1. wurtzite aluminium nitride, Os replacing Al (OsAl), charge -2, spin 3/2, about C3v symmetry, nucleus: Os with 4 N at 2.10 to 2.21 Å, part of the defect and with the most spin: HSE06 hybrid DFT (remark: transition-metal guests' couplings missed their lab check; much of the isotropic part may be the PAW potential's error; the PAW potential made test molecules' isotropic parts too large; the orbital term is left out, and may be large; the isotropic part lacks core polarization; in a test radical the isotropic part was over 25% off the all-electron value) smallest-magnitude principal value of the ¹⁸⁹Os hyperfine tensor 4.39 MHz, principal value of A(¹⁸⁹Os) of intermediate magnitude -26.0 MHz, principal ¹⁸⁹Os hyperfine coupling constant of largest magnitude -26.0 MHz
2. α-Al2O3 (R-3c), Os on Al's site, charge +1, spin 1, about C1 symmetry, nucleus: Os with 6 O at 1.94 to 2.02 Å, part of the defect and with the most spin: HSE06 hybrid DFT (remark: transition-metal guests' couplings missed their lab check; not fully relaxed; much of the isotropic part may be the PAW potential's error; the PAW potential made test molecules' isotropic parts too large; the orbital term is left out, and may be large; the isotropic part lacks core polarization; in a test radical the isotropic part was over 25% off the all-electron value) smallest-magnitude principal value of the ¹⁸⁹Os hyperfine tensor -243 MHz, principal value of A(¹⁸⁹Os) of intermediate magnitude -364 MHz, principal ¹⁸⁹Os hyperfine coupling constant of largest magnitude -393 MHz